CsF₆NaNp in P3̄1c, no. 163 / r2SCAN shifted to the HSE06 gap / RI at 589 nm (polarization ⊥ c): 1.42 / refractive index along the c axis at 589 nm: 1.40
Cl₈Ga₂InPa in P2/m, no. 10 / r2SCAN+rVV10 shifted to the HSE06 gap / principal index of refraction at λ = 589 nm with vibration direction 27° from c: 1.97 / refractive index at 589 nm in a direction 46° from the a axis: 2.13 / n (E ∥ b, λ = 589 nm): 2.19
LaNpO₅ in C2/c, no. 15 / r2SCAN shifted to the HSE06 gap with spin–orbit coupling / principal index of refraction at λ = 589 nm with vibration direction 3° from c: 2.10 / index of refraction at 589 nm approximately perpendicular to the bc-plane: 2.15 / n (E ∥ b, λ = 589 nm): 2.23
C₂H₁₀N₂O₁₂S₄Zn₃ in C2/c, no. 15 / r2SCAN+rVV10 shifted to the HSE06 gap / index of refraction at 589 nm approximately perpendicular to the bc-plane: 1.68 / principal index of refraction at λ = 589 nm with vibration direction 10° from c: 1.71 / n (E ∥ b, λ = 589 nm): 1.71
F₆K₄Pb in R3̄c, no. 167 / r2SCAN shifted to the HSE06 gap with spin–orbit coupling / RI at 589 nm (polarization ⊥ c): 1.54 / refractive index along the c axis at 589 nm: 1.55
Br₆Hg₃PaSe₂ in C2/m, no. 12 / r2SCAN+rVV10 shifted to the HSE06 gap / n(589 nm) nearly ⊥ ab: 2.15 / n (E ∥ b, λ = 589 nm): 2.49 / refractive index at 589 nm in a direction 5° from the a axis: 3.54
RuMo2S4 in P-1 / r2SCAN shifted to the HSE06 gap / n(589 nm) nearly ⊥ ab: 3.77 / refractive index at 589 nm in a direction 35° from the a axis: 4.84 / index of refraction at 40° to the b-axis for a wavelength of 589 nm: 4.97
indium vanadate-V / r2SCAN shifted to the HSE06 gap / n (E ∥ b, λ = 589 nm): 2.44 / RI (λ = 589 nm, ⊥ ab plane): 2.57 / refractive index along the a axis at 589 nm: 2.68
BO₈Pb₄V in P2₁/c, no. 14 / r2SCAN shifted to the HSE06 gap / RI (λ = 589 nm, ⊥ ab plane): 2.24 / n (E ∥ b, λ = 589 nm): 2.28 / refractive index along the a axis at 589 nm: 2.29
As₃Hf₂KO₁₂ in R3̄c, no. 167 / r2SCAN shifted to the HSE06 gap / RI at 589 nm (polarization ⊥ c): 1.69 / refractive index along the c axis at 589 nm: 1.71
C9H10Br2O in P-1 / r2SCAN+rVV10 shifted to the HSE06 gap / refractive index at 589 nm in a direction 37° from the a axis: 1.70 / principal index of refraction at λ = 589 nm with vibration direction 39° from c: 1.84 / index of refraction at 25° to the b-axis for a wavelength of 589 nm: 1.99
AgBiO₇P₂ in P2₁/c, no. 14 / r2SCAN shifted to the HSE06 gap / principal index of refraction at λ = 589 nm with vibration direction 52° from c: 1.84 / n (E ∥ b, λ = 589 nm): 1.84 / refractive index at 589 nm in a direction 30° from the a axis: 1.86
Bi₃GaTe₆ in Cmc2₁, no. 36 / r2SCAN+rVV10 shifted to the HSE06 gap / refractive index along the a axis at 589 nm: 5.01 / n (E ∥ b, λ = 589 nm): 5.28 / refractive index along the c axis at 589 nm: 5.21
PtO₂ (platinum(IV) oxide) in R3̄m, no. 166 / r2SCAN+rVV10 shifted to the HSE06 gap / RI at 589 nm (polarization ⊥ c): 2.76 / refractive index along the c axis at 589 nm: 2.08
O₆Se₂Te in R3, no. 146 / r2SCAN+rVV10 shifted to the HSE06 gap / RI at 589 nm (polarization ⊥ c): 2.57 / refractive index along the c axis at 589 nm: 2.19
Cs₂S₂Te in Cmc2₁, no. 36 / r2SCAN+rVV10 shifted to the HSE06 gap / refractive index along the a axis at 589 nm: 2.74 / n (E ∥ b, λ = 589 nm): 2.07 / refractive index along the c axis at 589 nm: 2.66